{"compound": "Y3AlO6", "space_group": "R-3", "system": "(21-31) surface plane", "method": "DFT (r2SCAN)", "ionization potential [eV]": 5.41}
{"compound": "Al2(CN2)3", "space_group": "C2/m", "system": "(13-1) surface", "method": "DFT (r2SCAN)", "ionization potential [eV]": 6.14}